Computed values

When a-In-Zn-O (In:Zn = 2:1) containing an H_i defect is calculated with HSE06 + transition-state theory with r2SCAN prefactors (remark: a learned potential made the glass; the activation energy is too high, to judge by measurements), the standard deviation over samples of the activation energy of the defect's diffusivity (charge +1, 100 to 400 °C) is 0.23 eV.
When oxygen vacancy in amorphous In–Ga–Zn–O (In:Ga:Zn = 1:1:4) is calculated with DD-PBE0 + transition-state theory with r2SCAN prefactors (remark: a learned potential made the glass; not checked against measurements), the standard deviation over samples of the activation energy of the defect's diffusivity (charge +2, 100 to 400 °C) is 0.16 eV.
We ran HSE06 (relaxed in HSE06) + transition-state theory with r2SCAN prefactors on a-Ga-Zn-O (Ga:Zn = 2:1) containing an H_i defect (remark: a learned potential made the glass; the activation energy is too high, to judge by measurements) and found that its standard deviation over samples of the activation energy of the defect's diffusivity (charge +1, 100 to 400 °C) is 0.14 eV.
We ran HISS + transition-state theory with r2SCAN prefactors on an O vacancy in amorphous In-Ga-Zn oxide (In:Ga:Zn = 4:2:3) (remark: a learned potential made the glass; not checked against measurements) and found that its standard deviation over samples of the activation energy of the defect's diffusivity (charge +2, 100 to 400 °C) is 0.25 eV.